{"compound": "Ti3Al3C5", "space_group": "P63/mmc", "system": "+1% biaxial strain in the (0001) plane", "method": "r²SCAN", "εzz (z normal to the (0001) plane) [%]": -0.492}
{"compound": "monoclinic HfWO₄", "space_group": "Pc, monoclinic", "method": "PET-OMat-S (machine-learned potential)", "K0 [GPa]": 221}
{"compound": "monoclinic Zn₆S₂SeTe₃", "space_group": "Cm, monoclinic", "method": "GGA-PBEsol", "E_form [eV/atom]": -0.47}
{"compound": "monoclinic ordered ZnGa₀.₅In₁.₅O₄", "space_group": "Cm, monoclinic", "method": "GGA-PBEsol", "calculated Eg^dir [eV]": 0.711}
{"compound": "orthorhombic ordered Na₀.₅Li₀.₅BF₄", "space_group": "Amm2, orthorhombic", "method": "GGA-PBEsol", "volume per atom [Å³ per atom]": 11.3}
{"compound": "rhombohedral Cs₆OCl₄", "space_group": "R3̄c, rhombohedral", "system": "(0001)-plane biaxial strain: +1%", "method": "GGA-PBE", "εzz (z normal to the (0001) plane) [%]": -0.539}
{"compound": "rhombohedral ordered Pb₃P₀.₅As₁.₅", "space_group": "R3̄m, rhombohedral", "method": "LDA", "remark": "doubtful: it includes the strain energy of another functional's geometry", "E_form [eV/atom]": 0.20}
{"compound": "monoclinic ordered TiSi₀.₅Ge₀.₅", "space_group": "P2/m, monoclinic", "system": "(001)-plane biaxial strain: +1.5%", "method": "GGA-PBE", "minimum optical phonon frequency ω_min at the Γ point (imaginary modes negative) [cm^-1]": 70.13}